DFT results

rev-vdW-DF2 run on Ta(NMe2)5 adsorbed on bare Ru(0001), coverage 0.99 per nm², reacted: split into TaC8H24N4 (on Ru) and C2H6N (on Ru), 1 Ta-N bond opened (remark: the same calculation in r2SCAN+rVV10 missed its lab check; other products may be lower) finished: adsorption energy of the reacted state relative to the gas-phase molecule (negative if exothermic) = -2.57 eV
DFT (PBEsol) run on cobalt silicide CoSi2, {100}-microfaceted close-packed step (A step) on the (111) surface, C1 (fluorite) structure, non-reconstructed stepped (335) surface, whole Si-Co-Si sandwich outermost, one-layer steps between 11.9 Å terraces, energetically most favourable edge in PBEsol halfway between the chemical potential limits, edge coordination down to 5 at Si, surplus of 1 Si per step period over crystal and terraces finished: reduction in step energy per period due to relaxation = 107 meV, broken-bond count per step-edge repeat length (terrace contribution subtracted, neighbour cut-off 2.76 Å) = 2.67, period along the step edge = 3.76 Å, height of the surface step = 3.07 Å
scalar-relativistic Hartree-Fock run on isolated neutral He–Sc atom pair, lowest state found, impact parameter b = 0, vs. Ecm (remark: not checked against measurements) finished: minimum approach distance at an energy of 1 eV = 1.869 Å, minimum approach distance at an energy of 3 eV = 1.465 Å, minimum approach distance at an energy of 10 eV = 1.143 Å, minimum approach distance at an energy of 30 eV = 0.850 Å, minimum approach distance at an energy of 100 eV = 0.555 Å, minimum approach distance at an energy of 300 eV = 0.3677 Å
r²SCAN+rVV10 run on N2H4 on clean Si0.5Ge0.5(100)-p(2×2) with buckled dimers, molecular adsorption, coverage 0.82 nm⁻² (remark: one random arrangement of the alloy) finished: shortest N_ads–Si_surf bond distance = 1.94 Å, largest-magnitude change in N-N bond length on adsorption (signed) = 0.027 Å, largest change in nitrogen-hydrogen bond length on adsorption = 0.013 Å
B3LYP-D4/C-PCM run on TS1 of Si-N scission by HF(aq) (silicon nitride modeled as the cluster Si(NH2)2F-NHSiH3), 2 further explicit waters, etchant at 1 mol/L, associative path; at this point: Si-F forms finished: interatomic distance r(Si-N) for the bond to the departing group = 1.687 Å, imaginary-mode frequency νi (magnitude) = 94 cm-1, forming Si–F bond distance = 2.765 Å, forming bond–leaving group bond angle = 80 °
transition-state theory on ωB97M(2)//PBE0-D3(BJ) run on gas-phase reaction SnCl3(OEt) → SnHCl3 + MeCHO (remark: not checked against measurements) finished: log10 of the HPL rate constant k∞ in s⁻¹ at 200 °C = -10.3, log10 of the HPL rate constant k∞ in s⁻¹ at 300 °C = -6.2, log10 of the HPL rate constant k∞ in s⁻¹ at 400 °C = -3.2
PBEsol + Boltzmann transport with a constant mean free path run on intermetallic BaIn [No. 63], r2SCAN-optimized geometry with lattice parameters c < a < b (remark: the same calculation in r2SCAN missed its lab check; the mean Hall coefficient's sign depends on the scattering that is assumed) finished: apparent Hall density at T = 295 K based on the magnitude of the average RH = 3.04 ×10²² cm⁻³, μH/λ at 295 K (mean free path λ in nm) = 0.398 cm²/(V s)
HSE06 hybrid DFT run on tetragonal (P42/nmc) HfO2 with Al on 6.25% of the cation sites and compensating vacancies on 1.56% of the O sites, stress-free, one quasi-random Hf30Al2O63 cell (remark: not checked against measurements; the tetragonal cell is distorted, and is tetragonal only on average) finished: ε∞ (mean) = 4.33